| compound | symmetry | functional | result |
|---|---|---|---|
| FeCo₂Ir | P4/mmm | r²SCAN | sizes of spin moments (with spin-orbit coupling, Fe) 3.11 μB; sizes of spin moments (with spin-orbit coupling, Co) 2.06 μB; sizes of spin moments (with spin-orbit coupling, Ir) 0.71 μB; net spin moment (with spin-orbit coupling) 7.65 μB per formula unit |
| SrBi₂PuO₈ | Cmmm | r²SCAN | sizes of spin moments (with spin-orbit coupling, Pu) 1.16 μB |
| Tl₂MnF₄ | I4/mmm | r²SCAN+U | sizes of spin moments (with spin-orbit coupling, Mn) 4.23 μB |
| FeRhIr₃ | P1̄ | r²SCAN | sizes of spin moments (with spin-orbit coupling, Fe) 3.21 μB |
| V₅W₄Mn | P4/mmm | r²SCAN | sizes of spin moments (with spin-orbit coupling, Mn) 2.80 μB; net spin moment (with spin-orbit coupling) 0.40 μB per formula unit |
| Tl2UI4F2 | C2/m | r²SCAN+U | sizes of spin moments (with spin-orbit coupling, U) 1.48 μB; net spin moment (with spin-orbit coupling) 1.91 μB per formula unit |
| LiCeSnBr₆ | P3̄1c | r²SCAN+U | sizes of spin moments (with spin-orbit coupling, Ce) 1.00 μB; net spin moment (with spin-orbit coupling) 0.99 μB per formula unit |
| Tl₂TcBrCl₆ | P1 | r²SCAN+rVV10 | sizes of spin moments (with spin-orbit coupling, Tc) 1.87 μB; sizes of spin moments (with spin-orbit coupling, Br) 0.19 μB; net spin moment (with spin-orbit coupling) 2.00 μB per formula unit |
| VIr2Pt | P4/mmm | r²SCAN | sizes of spin moments (with spin-orbit coupling, V) 1.03 μB; sizes of spin moments (with spin-orbit coupling, Ir) 0.18 μB; net spin moment (with spin-orbit coupling) 0.68 μB per formula unit |
| SrPuBr6 | R-3 | r²SCAN+U | sizes of spin moments (with spin-orbit coupling, Pu) 3.84 μB; net spin moment (with spin-orbit coupling) 3.86 μB per formula unit |
| Eu3SbBr3 | Pm-3m | r²SCAN+rVV10 | sizes of spin moments (with spin-orbit coupling, Eu) 6.86 μB; net spin moment (with spin-orbit coupling) 20.94 μB per formula unit |
| AgMnTe2 | Ibam | r²SCAN+rVV10 | sizes of spin moments (with spin-orbit coupling, Mn) 4.04 μB; net spin moment (with spin-orbit coupling) 4.02 μB per formula unit |
| Ce₂AmO₆ | P3̄m1 | r²SCAN | sizes of spin moments (with spin-orbit coupling, Am) 4.58 μB; net spin moment (with spin-orbit coupling) 4.83 μB per formula unit |
| Ce₂Ac₃UN₆ | C2/m | r²SCAN | sizes of spin moments (with spin-orbit coupling, Ce) 0.60 μB; sizes of spin moments (with spin-orbit coupling, U) 0.67 μB |
| NiPa₂O₆ | Pnnm | r²SCAN+U | sizes of spin moments (with spin-orbit coupling, Ni) 1.69 μB |
| CsMgNpF₆ | Imma | r²SCAN | sizes of spin moments (with spin-orbit coupling, Np) 3.35 μB |